DFT results

Task: estimate the r2SCAN+rVV10 result for the reaction Ta-O + H2O → Ta-OH + H-O of one molecule with one Ta-O bond in a-Ta₂O₅ (pre-reaction complex at a representative 1.81 Å Ta–O bond, attacked Ta coordinated by 5 O, leaving O by 2 Ta at 141° to that bond) (remark: a learned potential made the glass; other bonds change too).
Answer: Ta(attacked)–O(leaving) distance 1.82 angstrom, distance of the molecule's oxygen atom from the attacked tantalum atom 3.62 angstrom, distance between the O of the molecule and the transferred H 1.00 angstrom and O···H distance (leaving atom to transferred atom) 4.86 angstrom